First-principles data

Task: estimate the r²SCAN result for an O atom (bonded to 2 Ga and 2 Zn; 3.54 Å from the defect) at an O vacancy (charge +2; the missing O was bonded to 2 In, 1 Ga and 1 Zn; nearest metals In at 2.3 Å, Zn at 2.4 Å, In at 2.5 Å, Ga at 2.8 Å and Zn at 3.3 Å) in amorphous InGaZnO4 (remark: such values missed their lab check; a learned potential made the glass).
Answer: nuclear quadrupole coupling constant C_Q of ¹⁷O 4.12 MHz and quadrupolar asymmetry parameter ηQ 0.61